Calculated properties

Crystal, Space group, Case, Functional, Remark, Result
the reactant complex of the gas-phase protolysis Pt(CH3)2(cod) + (CH3)2NNH2 → Pt(CH3N(CH3)NH)(CH3)(cod) + CH4, -, "singlet; cod: 1,5-cyclooctadiene", r²SCAN-D4//ωB97X-D3(BJ), not checked against measurements, ΔH_298 with respect to the isolated reactants -28.6 kJ/mol
in-plane Al diffusion along the coincidence interface between Rh(111) and Si-terminated 3C-SiC(111), -, "4:3 surface unit cells, twist angle 30°, in-plane strain in SiC of 0.7% and 0.7%", RPBE, the same calculation in r2SCAN missed its lab check; an idealized interface, E_segr vs the solute in its ground-state site in bulk Rh (<0 = bound) -0.07 eV
a shorted capacitor of polar (Pca21) Hf0.5Zr0.5O2 (001) between Ni(001) electrodes, -, "10 cation planes thick, ordered alloy, fcc Ni strained to fit the film, abrupt single-domain model, polarization counted from cubic fluorite", LDA on r²SCAN+rVV10 geometries, not checked against measurements, out-of-plane electric field E_film (negative if opposed to the polarization P) 2.0 MV/cm
Zn_5 adsorbed on pristine β-Si₃N₄(0001), -, not reacted with the substrate, rev-vdW-DF2, "the same calculation in r2SCAN+rVV10 missed its lab check; the surface is metastable, as it has a lower form", heaped or upright minus flat-lying energy difference 0.40 eV
C-type Y₂O₃, -, "cobalt incorporated on the yttrium sublattice (Co(Y)), Y sublattice position coordinated by 6 O atoms, mean separation 2.28 Å, total spin magnetization 6 μB (charge state +2), 5 μB (charge state +1), metastable state of the +1 defect", hybrid DFT (HSE06), the same atoms are lower as another defect; the spin is unsure; a lower electronic state was found; the host also self-traps holes; such energies were too low in their lab check, "vertical optical ionization energy, hole to the valence band, initial charge state +2 1.87 eV"
alpha-Al2O3, R-3c, "C on Al's site next to C on Al's site, charge +3, spin 1/2, about C1 symmetry, nucleus: O with 3 Al at 1.89 to 1.99 Å, with the most spin", PBEsol on HSE06 geometries, -, a_iso(¹⁷O) -25.2 MHz; anisotropic part b of the ¹⁷O hyperfine interaction (A∥ = a_iso + 2b) -84.1 MHz; nuclear quadrupole coupling constant of ¹⁷O -7.12 MHz; site spin magnetisation (Voronoi-cell integration) 0.547 electrons
"an NbOI2-type monolayer of NbOFCl (Cl and F on alternate bridges, with the metals paired across Cl)", -, "in a form with the cell's two metals shifted opposite ways, on its own relaxed lattice", DFT-LDA, not checked against measurements; it has no polar well, relative energy vs. the polar state -5.82 meV per 8-atom cell
aqueous reaction of H₃PO₄ plus H₃O⁺ with BF₂-OSi(OH)₃ (a cluster representing borosilicate glass) that breaks the B-O bond, -, "microsolvated by 3 additional H2O, c(preassociated etchant) = 1 mol/L, associative path", ωB97M-V/SMD//B3LYP-D4, this method missed its lab check, "reactant complex (RC) electronic energy relative to infinitely separated reactants -59.2 kJ/mol; electronic energy ΔE of transition state 1 (hydrogen transfer and B–O bond formation) referenced to the free reactants -45.7 kJ/mol; Eel(INT1, adduct) − Eel(separated reactants) -106.4 kJ/mol; electronic energy of the second saddle point (H transfer) relative to the separated-reactant asymptote -64.8 kJ/mol; ΔE_elec of INT2 (adduct) vs. separated reactants -82.3 kJ/mol; electronic energy change from the separated reactants to transition state 3 (B-O bond dissociation) -38.2 kJ/mol"
AlAs, F-43m, "Mn on Al's site at the Al core of the 30° Shockley partial, Burgers vector 1/6⟨112⟩, line along ⟨110⟩, glide plane (111), core structure: glide set, with its core atoms paired along the line, one defect per 16.1 Å of line", DFT (r2SCAN), -, "d_min(Mn–X) in bulk, X = any neighboring atom, charge state -1 2.51 Å; q_Löwdin(Mn), bulk, defect charge -1 1.09 e; Hirshfeld magnetic moment of Mn in the bulk in charge state -1 4.40 μ_B"
ZnInGaO₄, R3m, "silicon incorporated on the oxygen sublattice (Si(O)), ordered model, O site with 1×Zn + 3×In coordination, q = +4 e, Si moves off the site into a vacancy-plus-interstitial-like geometry", DFT (PBEsol), "its small supercell probably lowers the symmetry; rough, as an atom is too loosely held to be harmonic", Si–Zn bond-stretching force constant (closest Zn atom among the neighbours of Si and of its original site) 1.0 eV/Å²
gaseous PMe2(OiPr), -, name: isopropoxydimethylphosphine, binary-encounter-Bethe (BEB) theory on Hartree-Fock orbitals with an ωB97M-V threshold, not checked against measurements, total EI cross section (10 eV) 0.357 Å²; total EI cross section (12 eV) 0.858 Å²; total EI cross section (15 eV) 2.11 Å²; total EI cross section (20 eV) 6.04 Å²; total EI cross section (30 eV) 12.1 Å²; total EI cross section (50 eV) 17.2 Å²
AlSb, F4̄3m, fully relaxed (111)[112̄] shear deformation, DFT (r2SCAN), this method missed its lab check, theoretical shear strength at the first true-stress peak 4.39 GPa; ratio of ideal shear strength to shear modulus 0.163
SiGe (F-43m) at 6.25% V occupancy of the Si site (1.5×10²¹ V atoms per cm³), -, "atomically ordered alloy, neutral dopants on a regular lattice, r2SCAN cell of the dopant-free crystal, SOC off", TASK on r²SCAN geometries, not checked against measurements, total magnetic moment per dopant 2.78 μ_B; V magnetic moment 2.52 μ_B; magnetic moment on the neighbours of V -0.16 μ_B
AlN, -, "lithium–sulfur defect pair (Li(Al)–S(N)), charge 0, spin 1/2, about Cs symmetry, nucleus: N with 4 Al at 1.89 to 1.90 Å, 2.88 Å from the atom with the most spin", hybrid DFT (HSE06), -, integrated p spin density inside the atomic PAW sphere 0.026 electrons
amorphous HfO2 on amorphous InGa3Zn2O8, -, O atom (bonded to 1 Zn at 1.98 Å and 2 Hf at 1.98 to 2.08 Å; 2.8 Å from the defect's centre; 1.0 Å into the amorphous HfO2 from the interface) at an O vacancy with added 2 F (charge 0; 1.4 Å into the amorphous InGa3Zn2O8 from the interface) in a stack, PBEsol ΔSCF on HSE06 geometries, atoms' shifts narrowly missed their lab check; one small model of the interface; includes a wider rearrangement of the stack, "O 1s BE shift vs. the same atom without the defect -0.45 eV; O 1s core-level shift in the initial-state approximation, with respect to the same atom in the absence of the defect -0.48 eV; final-state component of the O 1s CLS vs. the same atom in the defect-free cell 0.03 eV"
"In-Ga-Zn oxide (amorphous, 2:3:1 metal atomic ratio)", -, "O atom (bonded to 2 In, 1 Ga and 1 Zn; 3.40 Å from the defect) at an O vacancy (charge 0; the missing O was bonded to 2 In and 2 Ga; nearest metals Ga at 1.6 Å, In at 1.8 Å, In at 2.5 Å, Ga at 2.8 Å and Zn at 2.9 Å)", HSE06 on r²SCAN geometries, such values missed their lab check; a learned potential made the glass, electric quadrupole coupling constant C_Q of the O-17 nucleus 2.04 MHz